Formula & Space group & Case & Method & Remark & Result \\
\hline
bare NiSi(010), in the setting Pnma, whose b is the shortest axis & - & Cl atom (in Cl3Ti; bonded to Ti, and to Ni of the surface) of reacted TiCl4 (split into Cl3Ti (on Ni and Si) and Cl (on Si)), coverage 0.89 per nm² & r2SCAN+rVV10 & the thin slab distorts; the surface is metastable, as it has a lower form; other products may be lower & bond length Cl-Ti 2.32 Å; bond length Cl-Ni (to the surface) 2.30 Å; height above the adsorbate-free surface's top heavy atom 2.5 Å \\
non-polar orthorhombic (Pbcn) HfO2 with Zr on 25% of the cation sites, with the dopants filling adjacent cation planes in turn, normal to the polar phase's c axis & - & stress-free, Hf24Zr8O64 cell & PBEsol & not checked against measurements & energy relative to the polar Pca21 phase 74.1 meV per formula unit \\
PdHg & P2$_1$3 & at the r2SCAN equilibrium geometry & LAK + Boltzmann transport with a constant relaxation time & the same calculation in r2SCAN missed its lab check on Hall coefficients for a constant mean free path & ordinary weak-field Hall coefficient at 295 K (negative if electron-like) -0.985 ×10⁻¹⁰ m³/C \\
gas-phase dissociative electron attachment e⁻ + BF3(NCMe) → BF2(NCMe) + F⁻ & - & NCMe: acetonitrile & B2GP-PLYP-D3(BJ)//ωB97X-D3(BJ) & not checked against measurements & thermochemical threshold energy at 0 K 2.55 eV \\
BC on Al/Sc-terminated Al$_3$Sc(111) & - & - & rev-vdW-DF2 & - & shortest bond from adsorbate B to surface Al 2.03 Å; shortest bond from adsorbate B to surface Sc 2.79 Å; shortest bond from adsorbate C to surface Al 1.96 Å; shortest bond from adsorbate C to surface Sc 2.19 Å; B-C bond length within the adsorbate 1.44 Å \\
In-Ga-Zn oxide (amorphous, 1:2:1 metal atomic ratio) & - & Ga atom (bonded to 5 O at 1.84 to 2.32 Å), non-defective cell, melt-quench realization 3 & r²SCAN & such values missed their lab check; a learned potential made the glass & quadrupole coupling C_Q of ⁷¹Ga -15.6 MHz; field-gradient asymmetry η 0.51 \\
N at the Mo(110)/TiN(111) coincidence interface with Ti-terminated TiN & - & Γ = 1/0.98 atoms/nm², 14:13 interface supercell, twisted by 0.8°, TiN lattice strained 0.2% and -2.7% & r²SCAN & this method missed its lab check; an idealized interface, with no sites tried inside the TiN & Rice-Wang change in the work of separation per solute atom (negative if embrittling) (solute on the Mo fracture surface) 0.33 eV; change in the work of separation per area (solute on the Mo fracture surface) 0.05 J/m² \\
2H-tungsten diselenide & - & Se-site N neighboring a Se-site vacancy, 2H polytype, at the measured lattice, charge +1, atom: W with 1 N at 1.95 Å and 4 Se at 2.50 to 2.51 Å, 1.9 Å from the defect & r²SCAN & - & Bader charge of W (ground state) 1.31 e; change in the Bader charge of W (from the perfect crystal) 0.21 e \\
Ir(111) bearing a layer of Ir adatoms & - & periodic surface cell of 1.03 square nanometres & RPBE//rev-vdW-DF2 & not checked against measurements; lies above a mixture of thinner and denser layers in rev-vdW-DF2 & mean formation energy per adsorbate (3.9 per nm², against Ir(s)) 0.99 eV; mean formation energy per adsorbate (5.8 per nm², against Ir(s)) 0.84 eV; mean formation energy per adsorbate (7.8 per nm², against Ir(s)) 0.61 eV; mean formation energy per adsorbate (9.7 per nm², against Ir(s)) 0.48 eV; mean formation energy per adsorbate (11.6 per nm², against Ir(s)) 0.31 eV; mean formation energy per adsorbate (13.6 per nm², against Ir(s)) 0.18 eV \\
InGaZnO$_4$ (amorphous, low density, 5.24 g/cm³) & - & interstitial H (charge 0; as H on metal; nearest metals Zn at 1.7 Å, Zn at 1.8 Å, In at 3.0 Å, Zn at 3.1 Å and Ga at 3.5 Å) & HSE06 on r2SCAN geometries & not checked against measurements; a learned potential made the glass; the structure isn't a minimum in HSE06; this form is never the stable one in HSE06 & standard deviation of the whole ESR pattern from In, Ga and H hyperfine splittings 16.8 mT; standard deviation of the whole ESR pattern from In, Ga and H hyperfine splittings (without the nucleus that adds most) 7.0 mT; participation ratio of the spin (as a share of a cell of about 170 atoms) 0.043 \\
surface reaction MoCl$_5$_ads → MoCl$_4$_ads + Cl_ads on Mo(110) with 8.0 × 10¹⁴ cm⁻² of preadsorbed Cl & - & periodic surface cell of 1.12 square nanometres & RPBE//rev-vdW-DF2 & the layer rearranges into a higher form than its reference, and a lower one may exist; an adsorbed state may be short-lived; the barrier may be too high, as the path starts above the reactants' lowest state; the barrier may be too low, as DFT didn't follow the whole path; the reactant is unbound in this method, so this means little; the top lies below the separated reactants or products & activation barrier from the adsorbed reactant 0.94 eV \\
layered hexagonal (held flat) AlN with Hf on 4.17% of the cation sites and C on 4.17% of the anion sites & - & stress-free, one quasi-random Al46Hf2C2N46 cell & r2SCAN+rVV10 & - & volume per cation site 19.89 Å³; c/a ratio 1.265 \\
W(110), with half a layer of O in threefold hollows (2×1) & - & recoil ejection of O from the surface, primary knock-on atom O in the topmost position, 3 O–W bonds to the slab, directed along the normal toward vacuum, 1.13 nm² cell, 0 K & PBEsol on r2SCAN geometries & the same calculation in r2SCAN missed its lab check on differences between elements' cohesive energies & frozen-atom removal energy (to take neutral O far away with every atom frozen) 7.95 eV \\
m-hafnium oxide & - & Pd interstitial migration, path: the lowest for long-range travel within one plane, charge +2 & HSE06 & not checked against measurements & migration barrier 3.73 eV; migration volume (positive if pressure raises the barrier) 11.2 Å³; slope of the migration barrier with tensile biaxial strain in the (001) plane 168 meV/%; slope of the migration barrier with tensile strain under uniaxial stress along [100] -22 meV/% \\
isolated neutral Xe–Cs atom pair & - & lowest-energy electronic solution found, vs. two non-interacting atoms & scalar-relativistic CCSD(T) & not checked against measurements & interaction energy (4 Å apart) 0.047 eV \\
interstitial H in a stack of amorphous SiO$_2$ between Ru(0001) electrodes with 1.1 more O per nm² & - & 1.1 Å from the outermost atomic plane of the electrode at interface 1, 10.5×10¹³ cm⁻² & r²SCAN & one site in one model; only one void was searched; not checked against measurements & formation energy at the electrode's Fermi level (against H2 molecules) -0.66 eV \\
decomposition of the BCl adsorbate to B and Cl adatoms on ruthenium (0001) & - & - & r2SCAN+rVV10//rev-vdW-DF2 & the same calculation in rev-vdW-DF2 missed its lab check & activation barrier from the adsorbed reactant 0.53 eV \\
O$_3$ on fluorinated α-Al$_2$O$_3$(0001) with 15.3 bridging F/nm² & - & undissociated, 0.73 molecules/nm² & r2SCAN+rVV10 & not checked against measurements & adsorption energy (negative if bound) -0.21 eV \\
decomposition of surface-bound SiH$_3$SiH to SiH$_3$* and SiH* on Ru/Si-terminated CsCl-type RuSi (110) & - & - & r2SCAN+rVV10//rev-vdW-DF2 & not checked against measurements; a bond is so stretched that an adsorbate may be little more than its pieces & reaction energy (each species adsorbed separately) 0.17 eV \\
cleavage of the Ti–O bond by aqueous OH⁻ in the Ti(OH)$_3$-OTi(OH)$_3$ cluster model of TiO$_2$ & - & extra explicit H2O: 3, etchant: 1 mol/L, reaction type: hydrolysis & LC-ωPBE-D3(BJ)/SMD//B3LYP-D4 & this method missed its lab check; the metal has fewer neighbors than in many solids, so may react far more easily than its film; the metal may hold too few waters; ωB97M-V's barriers on metals are below measured ones; forms with a further bridge, which can be much lower, were left out & Gibbs energy barrier at 25 °C (largest rise from the reactants or any minimum reached first) 38.7 kJ/mol; log10 of the Eyring rate per bond in s⁻¹ (25 °C, 1 mol/L of etchant) 6.0 \\
gaseous BiMe2(SH) & - & - & PBE0-D3(BJ) & - & dipole moment 2.46 D; HOMO energy -6.80 eV; computed HOMO-LUMO gap 5.77 eV; zero-point energy 211.6 kJ/mol; standard entropy at 298 K 387 J/(mol K); harmonic wavenumber of the strongest infrared band 483 cm-1 \\
O vacancy near the amorphous La$_2$O$_3$/amorphous SiO$_2$ interface & - & 0.5 Å into the amorphous La2O3 from interface 1, total charge +1, reaction: H in the O vacancy → the vacancy + H on a nearby anion & HSE06 + transition-state theory with a kT/h prefactor & one path at one site in one model; may include a change elsewhere in the stack; not checked against measurements & log10 of the zero-point-corrected forward rate per second (at 125 °C) -1.9; log10 of the zero-point-corrected forward rate per second (at 400 °C) 4.4; log10 of the zero-point-corrected reverse rate per second (at 125 °C) 3.5; log10 of the zero-point-corrected reverse rate per second (at 400 °C) 7.6 \\
AlN (10$\bar{1}$0) face with all top aluminum sites singly occupied by NH$_2$ and all top nitrogen sites singly occupied by hydrogen & - & Br atom (in AlBr2; bonded to Al; accepting 3 H bonds from N; one of 2 alike) of the adsorbed product of the step N-H* + AlBr3 → N-AlBr2* + HBr, surface coverage 1.08 nm⁻² & PBEsol ΔSCF on r2SCAN+rVV10 geometries & not checked against measurements; the product may have lower forms & core-level Br 3d5/2 binding-energy shift (relative to Br bonded to Al in gaseous AlBr3) -3.17 eV \\
SOCl$_2$/Si(100) adsorption system, bare p(2×2) substrate with buckled dimers & - & undissociated, 0.85 molecules/nm² & RPBE-D3//r2SCAN+rVV10 & the same calculation in r2SCAN+rVV10 missed its lab check; at best metastable, as a reacted form is lower in r2SCAN+rVV10; a bond of the surface opens & adsorption energy (negative if bound) -1.95 eV \\